{"compound": "chalcopyrite ZnSiAs2", "method": "r2SCAN meta-GGA", "mass per unit volume [g/cm^3]": 4.71, "ΔE vs. competing phases [meV atom⁻¹]": -106, "cohesive energy [eV/atom]": 3.25, "experimental value": "density = 4.7 g/cm³ (chalcopyrite)"}
{"compound": "Ba4Ti11O26", "space_group": "P1, no. 1", "method": "r2SCAN+rVV10", "mass per unit volume [g/cm^3]": 4.69, "ΔE vs. competing phases [meV atom⁻¹]": 26, "cohesive energy [eV/atom]": 6.77}
{"compound": "CuMnTeO6", "space_group": "C2, no. 5", "method": "r2SCAN+U", "remark": "the magnetic order is undecided", "net magnetic moment μ [μ_B/atom]": 0.22}
{"compound": "Sr3Lu(BO3)3", "space_group": "R-3, no. 148", "system": "site: Lu2", "method": "r2SCAN+U, at the excited state's structure", "depth of the Ce³⁺ 5d level below the conduction band minimum [eV]": 1.38}
{"compound": "Ni13Rh2O16", "space_group": "R-3m, no. 166", "method": "r2SCAN+U", "mass per unit volume [g/cm^3]": 6.87, "ΔE vs. competing phases [meV atom⁻¹]": 33}
{"compound": "Mg3Si8O19", "space_group": "C2/c, no. 15", "method": "r2SCAN meta-GGA", "enthalpy of formation [eV/atom]": -3.01}
{"compound": "Heusler Ni2MnSn", "space_group": "Fm-3m", "system": "(110) surface", "method": "PET-MAD, on structures that it relaxed and DFT didn't", "remark": "on (110), next to Mn and Ni", "ΔE‡(CO* dissociation, MLIP//MLIP) [eV]": 1.19, "MLIP transition-state energy for CO dissociation on MLIP-relaxed structures [eV]": -1.41, "co-adsorption energy of neighbouring CO fragments from a machine-learning interatomic potential at its own optimised geometries [eV]": -3.30}
{"compound": "CaLa2Sb2Te3(112) surface", "space_group": "P4/nmm, no. 129", "method": "r2SCAN+rVV10", "E_surf [J/m^2]": 0.62}